formula	symmetry	system	functional	remark	result
MoNCl bound to the (001) face of β-Mo$_2$N terminated by both molybdenum and nitrogen	-	-	RPBE//rev-vdW-DF2	the same calculation in rev-vdW-DF2 missed its lab check	E$_f$ (vs. Mo(s), HCl(g), NH$_3$(g), H$_2$(g)) -0.51 eV
C-for-Te substitution in a freestanding monolayer of GaTe	-	-	r2SCAN+rVV10	such values missed their lab check	double acceptor level (−1/−2) above E$_v$ 2.48 eV; double acceptor level (−1/−2) below E$_c$ -0.63 eV; vacuum-referenced (-1/-2) charge transition level -3.06 eV
bare TiN(100)	-	reaction SiMe3Cl → C3H8ClSi* + H* (by C-H scission, with the H going to the surface's N; SiMe3Cl = chlorotrimethylsilane), 1.16 nm² cell	r2SCAN+rVV10	its electronic state is in doubt	final-state (FS) bond length of the new H–N bond 1.03 angstrom
gaseous InMe(NHtBu)⁺	-	singlet, cation of: (tert-butylamido)(methyl)indium	ωB97X-D3(BJ)	-	net Hirshfeld charge on the In atom 0.87 e; Hirshfeld fragment charge of the CH3 ligand 0.04 e; Hirshfeld charge on the tert-butylamido ligand 0.09 e
rock-salt ZnO co-doped with 4.17 at.% Li and 4.17 at.% Ga (cation basis)	-	stress-free, one quasi-random Zn44Li2Ga2O48 cell	r2SCAN+rVV10	-	O effective coordination number 5.9; mean bond length at O sites 2.118 angstrom
m-hafnium(IV) oxide	-	Mn at the Hf position, charge 0, spin 3/2, about C1 symmetry, nucleus: O with 1 Mn at 1.93 Å and 2 Hf at 2.14 to 2.19 Å, 1.93 Å from the atom with the most spin	r2SCAN on HSE06 geometries	in a test radical the isotropic part was over 25% off the all-electron value	¹⁷O Fermi contact term -0.30 MHz; ¹⁷O anisotropic HFCC A$_{aniso}$ (A∥ = A$_{iso}$ + 2A_aniso) 3.95 MHz
gas-phase reaction Sn(iPr)(NMe2)3 → Sn(NMe2)3 + iPr	-	-	a collision-limit estimate on r2SCAN-D4//PBE0-D3(BJ)	not checked against measurements	log10 of an upper bound on the high-pressure rate constant in s⁻¹ at 200 °C 1.0; log10 of an upper bound on the high-pressure rate constant in s⁻¹ at 300 °C 4.4; log10 of an upper bound on the high-pressure rate constant in s⁻¹ at 400 °C 6.8
hydroxylated m-ZrO$_2$ ($\bar{1}$11) surface, bridging OH density 4.5 nm⁻², following replacement of 4.5 OH nm⁻² by Cl	-	reaction OH(surface) + 1/2 Cl2(g) → Cl(surface) + 1/2 O2(g) + 1/2 H2(g), 1.33 nm² cell	RPBE//r2SCAN+rVV10	not checked against measurements	coverage-averaged reaction energy, 0 → this coverage 1.20 eV
Be-doped rutile TiO$_2$ with 1 Be replacing Ti and 1 O vacancy per 12 formula units	-	lowest arrangement found, stress-free, space group P1, the ideal rutile cell's axes a ≤ b	DFT (PBEsol)	not checked against measurements; the cell is polar, so this may be a frozen ferroelectric's response; undoped rutile TiO2 comes out much too soft; includes local shifts around the defects	P$_{ionic}$ from formal oxidation states 14.7 μC cm⁻²
tungsten monocarbide	P$\bar{6}$m2	vacancy-mediated migration of Na, on W's site, paired with a vacancy of W	RPBE on r2SCAN geometries	not checked against measurements; activation energies built on it missed their lab check	activation energy for migration within the (001) plane 3.80 eV; upper bound on the migration barrier for three-dimensional diffusion 4.12 eV; E$_{saddle}$,max (solute hops) − E$_{min}$ (solute–vacancy pair) 1.16 eV
germanium	-	Li at a substitutional site, charge -1, 2 unpaired electrons	DFT (PBEsol)	rough, as its electronic state depends on the k-points; the host's gap nearly or wholly closes in this functional; rough, as an atom is too loosely held to be harmonic	force constant k of the Li–Ge stretch (3 nearest Ge atoms) 3.7 eV/Å²; spring constant along the line from lithium to the 4th closest germanium atom 3.8 eV/Å²
hafnium zirconate	Pc	complex formed by an O vacancy and H at an interstitial site, polar orthorhombic phase, Hf and Zr in alternate (001) planes, charge -2, spin 1/2, on the O site with 1 Hf and 2 Zr at a mean 2.11 Å, about C1 symmetry, nucleus: Hf with 1 H at 2.02 Å and 6 O at 2.03 to 2.19 Å, 3.7 Å from the atom with the most spin	PBEsol on HSE06 geometries	-	spin density integrated over the atom's Voronoi cell 0.015 electrons
reaction CHC(O)CHC(C)O* + O* → CC(O)CHC(C)O* + OH* on the Mo(111) surface	-	-	harmonic transition-state theory on optB88-vdW//rev-vdW-DF2	the same calculation in rev-vdW-DF2 missed its lab check on barriers	log₁₀(k$_1$/s⁻¹), forward step, per site with θ = 1 for each adsorbed reactant, T = 200 °C 1.4; log₁₀(k$_1$/s⁻¹), forward step, per site with θ = 1 for each adsorbed reactant, T = 300 °C 3.5; log₁₀(k$_1$/s⁻¹), forward step, per site with θ = 1 for each adsorbed reactant, T = 400 °C 4.9; log10 of the reverse rate constant in s⁻¹ at 300 °C, per site at unit coverages 9.8
amorphous oxide with a metal composition of In:Ga:Zn = 1:3:6	-	Ga atom (neighbours O at 1.79, 1.79, 1.85 and 1.93 Å; nearest metal Zn at 2.84 Å), defect-free, quenched sample 2	r2SCAN ΔSCF	not checked against measurements; a learned potential made the glass	Ga 2p binding energy relative to the average for gallium in the defect-free film 0.04 eV
the gas-phase dissociative electron attachment e⁻ + HfMe(NMe2)2 → HfMe(NMe2) + NMe2⁻	-	-	r2SCAN-D4//ωB97X-D3(BJ)	not checked against measurements; the spin-orbit correction may lower a closed shell slightly too much	thermodynamic threshold (T = 0 K) 3.53 eV
gas-phase reaction Pd(dmap)2 → Pd(dmap) + dmap	-	dmap: 1-dimethylamino-2-propoxo	a collision-limit estimate on ωB97M-V//PBE0-D3(BJ)	not checked against measurements; unsure, as CCSD(T) disagrees	log10 of an upper bound on the high-pressure rate constant in s⁻¹ at 200 °C -20.7; log10 of an upper bound on the high-pressure rate constant in s⁻¹ at 300 °C -13.1; log10 of an upper bound on the high-pressure rate constant in s⁻¹ at 400 °C -7.8
gaseous InCl(OtBu)⁺	-	singlet, cation of: (tert-butoxo)chloroindium	ωB97X-D3(BJ)	the ion is at best metastable	In-Cl internuclear distance 2.204 angstrom; In-O internuclear distance 1.896 angstrom; angle subtended at In by Cl and O 174 °
the reaction cyclo[CH2CH2CH2CHCH]* → cyclo[CH2CH2CHCHCH]* + H* on Al-terminated γ-TiAl(110)	-	-	rev-vdW-DF2	-	C–H distance in the transition state, breaking bond 1.61 angstrom; rigid-slab imaginary frequency at the first-order saddle point, given as a positive number 1106 1/cm; net Bader charge of the adsorbate at the transition state -0.86 e; zero-point energy correction to the forward activation energy -0.20 eV
ZnO (wurtzite), Mg content 33.3% of cation sites	-	(0001) film at -3% biaxial strain, one quasi-random Zn32Mg16O48 cell, single domain	r2SCAN+rVV10	this method missed its lab check	out-of-plane d$_{33}$,f of a substrate-clamped film 3.89 pm/V
amorphous oxide with a metal composition of In:Ga:Zn = 3:1:2	-	Zn atom (bonded to 5 O; to 3 O without the defect; 3.44 Å from the defect) at interstitial H (charge -1; as a hydroxyl; nearest metals Ga at 2.5 Å, In at 2.8 Å, Zn at 2.8 Å, Zn at 3.2 Å and Ga at 3.3 Å)	DFT (r2SCAN)	such values missed their lab check; a learned potential made the glass; it may ionize in a larger cell; metals trap two of the electrons, and in HSE06 such forms are almost never as stable as charge +1	⁶⁷Zn NQCC (C_Q) 28.2 MHz; EFG asymmetry parameter η 0.76
InGaZnO$_4$ quenched into the amorphous state at 270 K ps⁻¹	-	O atom (bonded to 1 In and 2 Ga; 2.93 Å from the defect) at an O vacancy holding two H (charge 0; as two H on metals; the missing O was bonded to 3 Zn; nearest metals Zn at 1.6 Å, Zn at 2.1 Å, Zn at 2.3 Å, Zn at 3.1 Å and In at 3.7 Å)	LAK on r2SCAN geometries	such values missed their lab check; a learned potential made the glass	¹⁷O quadrupole coupling constant (C_Q) 4.40 MHz
a-SiO$_2$ with OH coverage of 4.1 nm⁻²	-	O atom (in a molecule with no bond to the surface; bonded to C and Si; accepting an H bond from O) of intact adsorbed SiMe3(OEt), coverage 0.69 per nm²	HSE06 ΔSCF on r2SCAN+rVV10 geometries	not checked against measurements; one small patch, and a learned potential made the glass; the surface is metastable, as it has a lower form	core-level O 1s binding-energy shift (relative to O bonded to C and Si in gaseous SiMe3(OEt)) 0.23 eV
regular O atom near the a-Al$_2$O$_3$/a-InGaZn$_4$O$_7$ interface	-	1.3 Å into the amorphous Al2O3 from interface 2, total charge +1, reaction: O-H → H on another O, sought towards the channel's middle	r2SCAN + harmonic transition-state theory	one path at one site in one model; the products have a lower arrangement; only H's modes are counted; no tunnelling; not checked against measurements	reverse-rate isotope ratio, H over D, at T = 125 °C 3.6; reverse-rate isotope ratio, H over D, at T = 400 °C 2.3
rutile tin(IV) oxide	P4$_2$/mnm	Na at an interstitial site, with the pure elements as reservoirs	rev-vdW-DF2 with HSE06 band edges	a lower state may be missing; not checked against measurements	defect formation energy at mid-gap -0.70 eV; q minimizing the formation energy E$_f$(q) at E$_F$ = E$_g$/2 above the VBM 1 e
electron-impact polar dissociation of Cr(OH) gas to OH⁻ + Cr⁺	-	-	PBE0-D3(BJ)//ωB97X-D3(BJ)	not checked against measurements	thermodynamic threshold (T = 0 K) 8.96 eV
aqueous oxidation of the Si-Si bond of Si(AsH2)(SiH3)(OH)-SiH3 (a cluster model of silicon with arsenic) by HO2⁻	-	3 further explicit waters, etchant at 1 mol/L, multistep oxidation	ωB97M-V/C-PCM//B3LYP-D4	this method missed its lab check; the change with temperature is unreliable	common logarithm of the transition-state theory (TST) rate per bond per second in 1 molar etchant at 80 °C 8.6
the gas-phase dissociative ionization e⁻ + SnFBr3 → SnBr3⁺ + F + 2 e⁻	-	-	PBE0-D3(BJ)//ωB97X-D3(BJ)	not checked against measurements	thermodynamic threshold (T = 0 K) 12.61 eV
loss of one H atom from adsorbed CH$_3$C(O)CCHC(CCH)CH(CH)CH$_2$ to the Ru(10$\bar{1}$5) surface, leaving CH$_3$C(O)CCHC(CCH)CH(C)CH$_2$* and H*	-	-	r2SCAN+rVV10//rev-vdW-DF2	the same calculation in rev-vdW-DF2 missed its lab check	forward activation barrier from the adsorbed reactant 0.42 eV
Si-O bond breaking by HF$_2$⁻ in the water-solvated Si(CH$_3$)$_3$-OSiH$_3$ cluster model of a low-permittivity organosilicate	-	3 further explicit waters, etchant at 1 mol/L, an alternative to the lowest path found, direct path with no adduct	PBE0-D3(BJ)/SMD//B3LYP-D4	this method missed its lab check	free energy of activation ΔG$_{act}$ (25 °C, max. rise from reactants or any prior minimum) 98.5 kJ/mol
clean Pt(111)	-	inhibitor layer of butylphosphonic acid (bound by BuPO3H2 → PC4H10O3* + ½ H2), 1.67 nm² cell	r2SCAN+rVV10	this method missed its lab check on layers' densities and losses	reaction energy per added molecule from 0 to 0.6 per nm² -1.19 eV; reaction energy per added molecule from 0.6 to 1.2 per nm² -1.52 eV; reaction energy per added molecule from 1.2 to 1.8 per nm² -1.53 eV; reaction energy per added molecule from 1.8 to 2.4 per nm² -0.76 eV; reaction energy per added molecule from 2.4 to 3 per nm² -0.84 eV; reaction energy per added molecule from 3 to 3.6 per nm² -0.56 eV
short-circuited W(110)/Pca2_1-Hf$_{0.5}$Zr$_{0.5}$O$_2$(001)/W(110) heterostructure	-	8 cation planes thick, ordered alloy, bcc W strained to fit the film, abrupt single-domain model, polarization counted from cubic fluorite, with 1/2 O added and 1/2 H added for each outermost cation at its top interface, polarized toward the top interface	LDA on r2SCAN+rVV10 geometries	not checked against measurements	through-thickness electric field in the film (positive along P, negative against it) 0.5 MV/cm
gas-phase dissociation Ge(vinyl)3⁺ → Ge(vinyl)2 + C2H3⁺	-	-	ωB97M-V//ωB97X-D3(BJ)	not checked against measurements	0 K dissociation energy 4.60 eV